First-principles data

rev-vdW-DF2 run on Bi4SnTe7 in P-3m1, No. 164, biaxial ε_∥ = +2.4%, (0001) plane finished: (0001) out-of-plane strain = -2.701 %
LDA run on B7InN8 in Amm2, No. 38 finished: calculated lowest direct band-gap energy E_dir = 0.682 eV